{"compound": "clean Si0.5Ge0.5(001) 2x1", "system": "reaction GeH4(g) → GeH3* + H* (dissociative adsorption) at the two atoms of one dimer (bare Si and bare Si), slab model with a 2.46 nm² lateral cell", "method": "RPBE//r2SCAN+rVV10", "remark": "not checked against measurements; one random arrangement of the alloy", "adsorption energy before reaction, E(adsorbed) − E(separated) [eV]": 0.03, "energy change on going from the separated reactants to the product [eV]": -1.70}